Calculated properties

## La-Ag-Cu-Al compound LaAgCuAl3 (space group P-6m2)
PBEsol results
bulk elastic modulus: 96 GPa

## CdHgZn2Te4 (space group Cm)
Stillinger-Weber (force field) results
bulk elastic modulus: 48 GPa

## Rh-In compound Rh2In3 (space group P-3m1)
MACE-MPA-0 (machine-learned potential) results
bulk elastic modulus: 97 GPa

## hexagonal close-packed barium, started as hcp
PET-OMAD-S (machine-learned potential) results
bulk elastic modulus: 7 GPa
experiment: Ba (Im-3m): bulk modulus 9.8 GPa (298 K, compressibility)

## Ga5P2As2Sb (space group I-4m2)
GFN1-xTB (tight binding) results
bulk elastic modulus: 61 GPa

## cadmium antimonide CdSb2 (space group I4122)
SG4 results
bulk elastic modulus: 37 GPa

## calcium nickel ruthenium silicide CaNiRuSi2 (space group I-4m2)
MACE-MPA-0 (machine-learned potential) results
bulk elastic modulus: 108 GPa

## palladium silicide Pd3Si (space group Pm-3m)
LDA results
bulk elastic modulus: 226 GPa

## BiNbO4 (bismuth niobate) (space group I41/amd)
PET-OMAD-S (machine-learned potential) results
bulk elastic modulus: 117 GPa

## barium tantalum oxide Ba2Ta2O7 (space group C2/m)
PBEsol results
bulk elastic modulus: 79 GPa

## Cs2ZrCl6 (cesium zirconium chloride) (space group P-3m1)
HSE12+SOC results
bulk elastic modulus: 10 GPa

## Ag6N2O6SeS (space group R3)
PBE0+SOC results
bulk elastic modulus: 31 GPa

## VS (vanadium monosulfide) (space group P-6m2)
PET-OMAD-S (machine-learned potential) results
bulk elastic modulus: 174 GPa

## barium calcium silver arsenide BaCaAg2As2 (space group P-3m1)
optB88-vdW results
bulk elastic modulus: 51 GPa

## Ti-Co-Pt-Al compound TiCoPtAl (space group I-4m2)
PET-OMat-S (machine-learned potential) results
bulk elastic modulus: 180 GPa

## barium strontium sulfide Ba2SrS3 (space group Immm)
PBEsol results
bulk elastic modulus: 48 GPa